Calculated properties

- CaSbBr (space group Fdd2, orthorhombic): DFT-PBEsol density ρ 4.454 g/cm3, ⟨d_NN⟩ 2.916 Å, cell length a 3.770 Å, cell parameter along the b axis 11.47 Å, unit-cell edge length c 16.68 Å, Ca-site bond length averaged over the 8 nearest neighbours 3.272 Å
- ilmenite-type MgGeO3 (space group R-3), on the lattice of MgTiO3: PET-OMat-S (machine-learned potential) elastic stiffness constant C44 59.89 GPa, Poisson's ratio from the Hill-averaged bulk and shear moduli 0.253, aggregate compressional wave velocity V_P 7.200 km s⁻¹, polycrystalline transverse sound velocity 4.139 km s⁻¹, Debye temperature Θ_D from the average sound velocity 624.0 K; vs experimental value: unstrained MgGeO3 (ilmenite structure, R-3): longitudinal speed of sound = 7.97 km/s (polycrystal), transverse speed of sound = 4.21 km/s (polycrystal)
- Ir2P (space group Fm-3m): DFT-r2SCAN ΔE_f -0.47 eV per atom
- Cd3ScC (space group Pm-3m, cubic), on the lattice of ScAg3C: SCAN (remark: doubtful) D(E) averaged from about 0.2 eV below to about 0.2 eV above E_F 0.321 states/eV per atom
- Si2GeSn (space group Cm), -0.5% uniaxial strain along [100]: MACE-MPA-0 (machine-learned potential) strain energy 0.117 meV per atom, σ (uniaxial, tension positive) -0.309 GPa
- Na6S5O (space group P3): DFT-PBEsol average volume per atom 21.4 A^3/atom
- Al5PtCo2Ru2 (space group P4mm, tetragonal), +1.2% uniaxial strain along [001]: DFT-PBE net magnetization 0.03 μ_B/atom
- Ca2MnMoO6 (space group R-3m): PBE+U cell length a 5.574 Å, unit-cell edge length c 14.55 Å